Computed values

We ran r2SCAN shifted to the HSE06 gap on ZnTm2S4 (Pnma) (remark: 4f levels left out) and found that its direct absorption edge (α = 1 μm⁻¹) is 3.84 eV, its calculated absorption onset relative to the band gap is 0.47 eV, its direct absorption edge (α = 10 μm⁻¹) is 4.29 eV, its α_dir(589 nm) is 0.00 per μm and its ideal solar cell efficiency for a 0.5 μm thick absorber with direct absorption only is 0.5 %.

When beta-Y2NCl3 (C2/m) is calculated with r2SCAN shifted to the HSE06 gap, the direct absorption edge (α = 1 μm⁻¹) is 3.79 eV, the calculated absorption onset relative to the band gap is 0.69 eV, the direct absorption edge (α = 10 μm⁻¹) is 4.56 eV, the α_dir(589 nm) is 0.00 per μm and the ideal solar cell efficiency for a 0.5 μm thick absorber with direct absorption only is 0.2 %.

We ran r2SCAN+U shifted to the HSE06 gap on NaFe(SO4)F (C2/c) and found that its direct absorption edge (α = 1 μm⁻¹) is 5.86 eV, its calculated absorption onset relative to the band gap is 1.42 eV, its direct absorption edge (α = 10 μm⁻¹) is 6.97 eV, its α_dir(589 nm) is 0.00 per μm and its ideal solar cell efficiency for a 0.5 μm thick absorber with direct absorption only is 0.0 %.

When MnSrKCl5 (C2/c) is calculated with r2SCAN+U+rVV10 shifted to the HSE06 gap, the direct absorption edge (α = 1 μm⁻¹) is 5.80 eV, the calculated absorption onset relative to the band gap is 0.19 eV, the direct absorption edge (α = 10 μm⁻¹) is 6.74 eV, the α_dir(589 nm) is 0.00 per μm and the ideal solar cell efficiency for a 0.5 μm thick absorber with direct absorption only is 0.0 %.

When RbTlZnBr4 (P21/m) is calculated with r2SCAN+rVV10 shifted to the HSE06 gap, the direct absorption edge (α = 1 μm⁻¹) is 4.88 eV, the calculated absorption onset relative to the band gap is 0.13 eV, the direct absorption edge (α = 10 μm⁻¹) is 5.14 eV, the α_dir(589 nm) is 0.00 per μm and the ideal solar cell efficiency for a 0.5 μm thick absorber with direct absorption only is 0.0 %.

We ran r2SCAN+rVV10 shifted to the HSE06 gap on C12H12F6N4Si (P-1) and found that its direct absorption edge (α = 1 μm⁻¹) is 4.54 eV, its calculated absorption onset relative to the band gap is 0.09 eV, its direct absorption edge (α = 10 μm⁻¹) is 4.54 eV, its α_dir(589 nm) is 0.00 per μm and its ideal solar cell efficiency for a 0.5 μm thick absorber with direct absorption only is 0.0 %.

We ran r2SCAN+U+rVV10 shifted to the HSE06 gap on Ti2KCl7 (P2_1/m) and found that its direct absorption edge (α = 1 μm⁻¹) is 2.76 eV, its calculated absorption onset relative to the band gap is 0.01 eV, its direct absorption edge (α = 10 μm⁻¹) is 4.57 eV, its α_dir(589 nm) is 0.00 per μm and its ideal solar cell efficiency for a 0.5 μm thick absorber with direct absorption only is 4.2 %.

We ran r2SCAN+rVV10 shifted to the HSE06 gap on C9H12N2O4 (Cc) and found that its direct absorption edge (α = 1 μm⁻¹) is 6.15 eV, its calculated absorption onset relative to the band gap is 0.05 eV, its direct absorption edge (α = 10 μm⁻¹) is 6.43 eV, its α_dir(589 nm) is 0.00 per μm and its ideal solar cell efficiency for a 0.5 μm thick absorber with direct absorption only is 0.0 %.

We ran r2SCAN+rVV10 shifted to the HSE06 gap on C12H10Br4Hg2N4 (P-1) and found that its direct absorption edge (α = 1 μm⁻¹) is 2.86 eV, its calculated absorption onset relative to the band gap is 0.07 eV, its direct absorption edge (α = 10 μm⁻¹) is 3.21 eV, its α_dir(589 nm) is 0.00 per μm and its ideal solar cell efficiency for a 0.5 μm thick absorber with direct absorption only is 6.0 %.

We ran r2SCAN shifted to the HSE06 gap on CaBF5 (C2/c) and found that its direct absorption edge (α = 1 μm⁻¹) is 9.07 eV, its calculated absorption onset relative to the band gap is 0.06 eV, its direct absorption edge (α = 10 μm⁻¹) is 10.80 eV, its α_dir(589 nm) is 0.00 per μm and its ideal solar cell efficiency for a 0.5 μm thick absorber with direct absorption only is 0.0 %.

We ran r2SCAN+rVV10 shifted to the HSE06 gap on ZnSrBaS3 (Pnma) and found that its direct absorption edge (α = 1 μm⁻¹) is 3.39 eV, its calculated absorption onset relative to the band gap is 0.27 eV, its direct absorption edge (α = 10 μm⁻¹) is 4.06 eV, its α_dir(589 nm) is 0.00 per μm and its ideal solar cell efficiency for a 0.5 μm thick absorber with direct absorption only is 1.6 %.

We ran r2SCAN+rVV10 shifted to the HSE06 gap on C5H5F3N2O3 (P2_1/c) and found that its direct absorption edge (α = 1 μm⁻¹) is 4.55 eV, its calculated absorption onset relative to the band gap is 0.02 eV, its direct absorption edge (α = 10 μm⁻¹) is 4.60 eV, its α_dir(589 nm) is 0.00 per μm and its ideal solar cell efficiency for a 0.5 μm thick absorber with direct absorption only is 0.0 %.

When MnTlF4 (C2/c) is calculated with r2SCAN+U shifted to the HSE06 gap, the direct absorption edge (α = 1 μm⁻¹) is 3.60 eV, the calculated absorption onset relative to the band gap is 0.03 eV, the direct absorption edge (α = 10 μm⁻¹) is 3.69 eV, the α_dir(589 nm) is 0.00 per μm and the ideal solar cell efficiency for a 0.5 μm thick absorber with direct absorption only is 0.9 %.

We ran r2SCAN shifted to the HSE06 gap+SOC on LiPbYF6 (P-31c) and found that its direct absorption edge (α = 1 μm⁻¹) is 6.17 eV, its calculated absorption onset relative to the band gap is 0.02 eV, its direct absorption edge (α = 10 μm⁻¹) is 6.25 eV, its α_dir(589 nm) is 0.00 per μm and its ideal solar cell efficiency for a 0.5 μm thick absorber with direct absorption only is 0.0 %.

We ran r2SCAN shifted to the HSE06 gap on SrPF7 (P-1) and found that its direct absorption edge (α = 1 μm⁻¹) is 9.52 eV, its calculated absorption onset relative to the band gap is 0.36 eV, its direct absorption edge (α = 10 μm⁻¹) is 11.31 eV, its α_dir(589 nm) is 0.00 per μm and its ideal solar cell efficiency for a 0.5 μm thick absorber with direct absorption only is 0.0 %.

When KCuPO4·H2O (P21/c) is calculated with r2SCAN shifted to the HSE06 gap, the direct absorption edge (α = 1 μm⁻¹) is 4.06 eV, the calculated absorption onset relative to the band gap is 0.01 eV, the direct absorption edge (α = 10 μm⁻¹) is 4.12 eV, the α_dir(589 nm) is 0.00 per μm and the ideal solar cell efficiency for a 0.5 μm thick absorber with direct absorption only is 0.0 %.

We ran r2SCAN shifted to the HSE06 gap on OsMg2RaH8 (P4_2/mmc) and found that its direct absorption edge (α = 1 μm⁻¹) is 4.23 eV, its calculated absorption onset relative to the band gap is 0.91 eV, its direct absorption edge (α = 10 μm⁻¹) is 5.07 eV, its α_dir(589 nm) is 0.00 per μm and its ideal solar cell efficiency for a 0.5 μm thick absorber with direct absorption only is 0.4 %.

We ran r2SCAN+U shifted to the HSE06 gap on VMgLa2O6 (P2_1/c) and found that its direct absorption edge (α = 1 μm⁻¹) is 3.16 eV, its calculated absorption onset relative to the band gap is 0.36 eV, its direct absorption edge (α = 10 μm⁻¹) is 4.67 eV, its α_dir(589 nm) is 0.00 per μm and its ideal solar cell efficiency for a 0.5 μm thick absorber with direct absorption only is 1.5 %.

When Sn2K2CsCl7 (Imm2) is calculated with r2SCAN+rVV10 shifted to the HSE06 gap, the direct absorption edge (α = 1 μm⁻¹) is 2.84 eV, the calculated absorption onset relative to the band gap is 0.00 eV, the direct absorption edge (α = 10 μm⁻¹) is 3.29 eV, the α_dir(589 nm) is 0.00 per μm and the ideal solar cell efficiency for a 0.5 μm thick absorber with direct absorption only is 6.6 %.

We ran r2SCAN+U shifted to the HSE06 gap on strontium manganite (SrMnO3) (C2/c) and found that its direct absorption edge (α = 1 μm⁻¹) is 4.21 eV, its calculated absorption onset relative to the band gap is 0.23 eV, its direct absorption edge (α = 10 μm⁻¹) is 4.46 eV, its α_dir(589 nm) is 0.00 per μm and its ideal solar cell efficiency for a 0.5 μm thick absorber with direct absorption only is 0.0 %.

We ran r2SCAN shifted to the HSE06 gap on ScBa2O3Cl (P4/nmm) and found that its direct absorption edge (α = 1 μm⁻¹) is 5.76 eV, its calculated absorption onset relative to the band gap is 0.80 eV, its direct absorption edge (α = 10 μm⁻¹) is 6.16 eV, its α_dir(589 nm) is 0.00 per μm and its ideal solar cell efficiency for a 0.5 μm thick absorber with direct absorption only is 0.0 %.

When C24H22N4O8S2 (P-1) is calculated with r2SCAN+rVV10 shifted to the HSE06 gap, the direct absorption edge (α = 1 μm⁻¹) is 3.48 eV, the calculated absorption onset relative to the band gap is 0.01 eV, the direct absorption edge (α = 10 μm⁻¹) is 3.98 eV, the α_dir(589 nm) is 0.00 per μm and the ideal solar cell efficiency for a 0.5 μm thick absorber with direct absorption only is 0.7 %.

We ran r2SCAN shifted to the HSE06 gap on ZnAgCa2F8 (P-1) and found that its direct absorption edge (α = 1 μm⁻¹) is 3.46 eV, its calculated absorption onset relative to the band gap is 0.41 eV, its direct absorption edge (α = 10 μm⁻¹) is 4.82 eV, its α_dir(589 nm) is 0.00 per μm and its ideal solar cell efficiency for a 0.5 μm thick absorber with direct absorption only is 1.1 %.

We ran r2SCAN+rVV10 shifted to the HSE06 gap on C12H7LaN2O7 (Cc) and found that its direct absorption edge (α = 1 μm⁻¹) is 3.07 eV, its calculated absorption onset relative to the band gap is 0.00 eV, its direct absorption edge (α = 10 μm⁻¹) is 3.08 eV, its α_dir(589 nm) is 0.00 per μm and its ideal solar cell efficiency for a 0.5 μm thick absorber with direct absorption only is 3.8 %.

When OsNa2O5 (Cc) is calculated with r2SCAN shifted to the HSE06 gap, the direct absorption edge (α = 1 μm⁻¹) is 3.07 eV, the calculated absorption onset relative to the band gap is 0.19 eV, the direct absorption edge (α = 10 μm⁻¹) is 3.81 eV, the α_dir(589 nm) is 0.00 per μm and the ideal solar cell efficiency for a 0.5 μm thick absorber with direct absorption only is 3.2 %.

When Cs2PaOCl5 (I4mm) is calculated with r2SCAN+rVV10 shifted to the HSE06 gap, the direct absorption edge (α = 1 μm⁻¹) is 5.48 eV, the calculated absorption onset relative to the band gap is 0.23 eV, the direct absorption edge (α = 10 μm⁻¹) is 5.74 eV, the α_dir(589 nm) is 0.00 per μm and the ideal solar cell efficiency for a 0.5 μm thick absorber with direct absorption only is 0.0 %.

We ran r2SCAN shifted to the HSE06 gap on InPtF7 (P2_1/c) and found that its direct absorption edge (α = 1 μm⁻¹) is 4.07 eV, its calculated absorption onset relative to the band gap is 0.26 eV, its direct absorption edge (α = 10 μm⁻¹) is 5.01 eV, its α_dir(589 nm) is 0.00 per μm and its ideal solar cell efficiency for a 0.5 μm thick absorber with direct absorption only is 0.0 %.

When AuAsOS (P2_1) is calculated with r2SCAN shifted to the HSE06 gap, the direct absorption edge (α = 1 μm⁻¹) is 2.90 eV, the calculated absorption onset relative to the band gap is 0.04 eV, the direct absorption edge (α = 10 μm⁻¹) is 3.45 eV, the α_dir(589 nm) is 0.00 per μm and the ideal solar cell efficiency for a 0.5 μm thick absorber with direct absorption only is 5.6 %.

We ran r2SCAN+U+rVV10 shifted to the HSE06 gap on RbPbCrCl6 (P312) and found that its direct absorption edge (α = 1 μm⁻¹) is 3.53 eV, its calculated absorption onset relative to the band gap is 0.09 eV, its direct absorption edge (α = 10 μm⁻¹) is 4.79 eV, its α_dir(589 nm) is 0.00 per μm and its ideal solar cell efficiency for a 0.5 μm thick absorber with direct absorption only is 0.5 %.

We ran r2SCAN+rVV10 shifted to the HSE06 gap on NaMgTeI (P3m1) and found that its direct absorption edge (α = 1 μm⁻¹) is 3.52 eV, its calculated absorption onset relative to the band gap is 0.04 eV, its direct absorption edge (α = 10 μm⁻¹) is 4.34 eV, its α_dir(589 nm) is 0.00 per μm and its ideal solar cell efficiency for a 0.5 μm thick absorber with direct absorption only is 1.1 %.

We ran r2SCAN shifted to the HSE06 gap on bismuth orthoborate (BiBO3) (P2_1/c) and found that its direct absorption edge (α = 1 μm⁻¹) is 4.74 eV, its calculated absorption onset relative to the band gap is 0.31 eV, its direct absorption edge (α = 10 μm⁻¹) is 5.03 eV, its α_dir(589 nm) is 0.00 per μm and its ideal solar cell efficiency for a 0.5 μm thick absorber with direct absorption only is 0.0 %.

When Ti2Ca3O7 (I4/mmm) is calculated with r2SCAN shifted to the HSE06 gap, the direct absorption edge (α = 1 μm⁻¹) is 4.34 eV, the calculated absorption onset relative to the band gap is 0.94 eV, the direct absorption edge (α = 10 μm⁻¹) is 4.56 eV, the α_dir(589 nm) is 0.00 per μm and the ideal solar cell efficiency for a 0.5 μm thick absorber with direct absorption only is 0.0 %.